Simulation summary

Q: What does PBE+D3(BJ) give for the V_Te^{0} defect in BeS2TeZn2 [#44] (30-atom cell, from the pure elements) (remark: doubtful: it includes the strain energy of another functional's geometry)?
A: The energy of formation is 2.58 eV.

Task: estimate the TPSS result for the (11-20) surface of InGaZnO4 [R3m] (5.0 Å film) (remark: doubtful: the cells may differ in a second way, such as a distortion that only some of them made, so their differences needn't come from the stated change).
Answer: electron affinity 4.45 eV

Task: estimate the DFT-PBE result for the O_i^{0} defect in ordered Zr0.25Ti0.75O2 [#8] (48-atom cell, from the pure elements).
Answer: energy of formation 1.09 eV

Task: estimate the DFT-PBEsol result for AlInOS2 [#5] (remark: doubtful: the gap is so narrow that the bands may be inverted).
Answer: hole effective mass (harmonic mean over directions) 0.353 m₀